Within optPBE-vdW, B1 magnesium oxide (+0.75% uniaxial strain along [111]) is found to have a strain energy per atom of 0.493 meV atom⁻¹ and an axial stress under uniaxial loading (tensile positive) of 2.507 GPa.